Computed values

crystal, space group, case, method, remark, result
m-HfO₂, -, "complex of O-site S and Hf-site Zr, charge +1, spin 1/2, on the O site with 3 Hf at a mean 2.08 Å, about C1 symmetry, nucleus: Hf with 6 O at 2.06 to 2.18 Å and 1 S at 2.44 Å, 2.44 Å from the atom with the most spin", PBEsol on HSE06 geometries, this charge is never the stable one, spin density integrated over the atom's Voronoi cell 0.001 electrons
clean amorphous Al₂O₃, -, "O atom (bonded to C) of intact adsorbed CO, coverage 0.90 × 10¹⁴ cm⁻²", r2SCAN on r2SCAN+rVV10 geometries, "one small patch, and a learned potential made the glass", ground-state q_Bader(O) -1.10 e
"I-covered Ru(0001) at a coverage of 11.9 I atoms/nm², starting from the clean surface", -, 0.76 nm² supercell, r2SCAN+rVV10, "a rebuilt layer, which a real surface needn't reach", back bonds broken per computational cell 9
wurtzite AlN, P6₃mc, "complex of Al-site Y and a N self-interstitial, charge +1, spin 1, about C1 symmetry, nucleus: N with 4 Al at 1.85 to 1.91 Å, 3.61 Å from the atom with the most spin", r2SCAN on HSE06 geometries, -, e²Qq/h (¹⁴N) -0.46 MHz; spin density integrated over the atom's Voronoi cell 0.037 electrons
the reaction SiCl2CH2CHCH2* → SiClCH2CHCH2* + Cl* on Ni/Si-terminated NiSi(010) (axes b < a < c), -, -, optB88-vdW//rev-vdW-DF2, not checked against measurements, "surface reaction energy ΔE, each adsorbate in its own cell -0.12 eV"
gaseous VH, -, name: vanadium monohydride, binary-encounter-Bethe (BEB) theory on G0W0 levels//ωB97X-D3(BJ), not checked against measurements, "σ_ion (total, electron impact, 8 eV) 0.154 Å²; σ_ion (total, electron impact, 10 eV) 0.709 Å²; σ_ion (total, electron impact, 12 eV) 1.54 Å²; σ_ion (total, electron impact, 15 eV) 2.59 Å²; σ_ion (total, electron impact, 20 eV) 3.81 Å²; σ_ion (total, electron impact, 30 eV) 5.04 Å²"
α-cristobalite SiO2(101) with 4.9 single silanols per nm², -, "band of the umbrella of CH3 bonded to Al (4 modes per cell) at the reacting site after the step O-SiMe3* + Al2Me6 → O-Al2Me5* + SiMe4 (earlier: SiMe3(NMe2) binds at O-H and loses NMe2 as HNMe2), 1.6 nm² cell", DFT-PBEsol, "not checked against measurements; the product may have lower forms; rough, from few k-points", IR band intensity per simulation cell (sum over both field directions parallel to the surface) 160 km/mol
baddeleyite (ZrO₂), -, "Zr-site Ta, total spin moment of 0 μB in the +1 charge state and 1 μB in the 0 charge state", HISS, "from an extrapolated curve; such barriers missed their lab check, and real ones can be far lower", classical barrier for electron capture at charge state +1 (configuration-coordinate diagram) 0.00 eV
(110) silicon with HfO₂ over an interlayer of SiO₂, -, Hf atom (bonded to 5 O at 1.97 to 2.22 Å; 2.3 Å from the defect's centre; 1.4 Å into the amorphous HfO2 from the SiO2/HfO2 interface nearest the channel's upper face) at an O vacancy (charge 0; 0.6 Å into the amorphous SiO2 from the SiO2/HfO2 interface nearest the channel's upper face) in a stack, r2SCAN ΔSCF on HSE06 geometries, "atoms' shifts narrowly missed their lab check; one small model of the interface; without the defect, a final state kept from drawing electrons into an empty level; a final state kept from drawing electrons into an empty level; the frozen core made Hf's shifts 21% too large in test molecules", ΔEB(Hf 4f) relative to the same atom in the defect-free system -0.41 eV
pristine Ta(110), -, "C atom (in C4H12NSi; bonded to 3 H and Si, and to Ta of the surface) of reacted SiMe2(NMe2)2 (split into C4H12NSi (on Ta), C2H5N (on Ta) and H (on Ta)), coverage 0.81 × 10¹⁴ cm⁻²", RPBE ΔSCF on r2SCAN+rVV10 geometries, not checked against measurements; other products may be lower, "EB(C 1s) + Φ(adsorbate-free surface) − EB(C 1s, C bonded to 3 H and Si in SiMe2(NMe2)2 gas) -0.84 eV"
Pd₂Al₃, P3̄m1, "D5₁₃ structure, (101̄1)[1̄21̄0] shear, all other stress components relaxed", DFT-PBEsol, "the same calculation in r2SCAN missed its lab check; the indices depend on the axes' setting, which may be turned 180° about c from the usual one; in r2SCAN an instability sets in before the peak", ideal shear strength τ_max (first peak of true stress vs. strain) 12.9 GPa
a-In-Zn-O (cation ratio In:Zn = 5:1), -, "In atom (bonded to 6 O; 3.12 Å from the defect) at an O vacancy (charge 0; the missing O was bonded to 1 In and 2 Zn; nearest metals Zn at 1.6 Å, Zn at 1.6 Å, In at 1.8 Å, In at 3.1 Å and In at 3.6 Å)", DFT-r2SCAN, not checked against measurements; a learned potential made the glass; with the core hole its sign may differ, In 1s BE shift (initial state only) vs. mean In BE of the defect-free film 0.12 eV; defect-induced initial-state shift in the In 1s binding energy of the same atom -0.06 eV